First-principles data

When CrCs3O4Cl [I4/mcm, #140] is calculated with r2SCAN, the magnetization M is 0.00 Bohr magnetons per atom.
When NiMgSb [P4/nmm, #129] is calculated with PBEsol, the magnetization M is 0.00 Bohr magnetons per atom.
We ran r2SCAN on CdGaAlTe4 [I-4] and found that its magnetization M is 0.00 Bohr magnetons per atom.
We ran r2SCAN+rVV10 on ScICl [C2/m, #12] and found that its magnetization M is 0.00 Bohr magnetons per atom.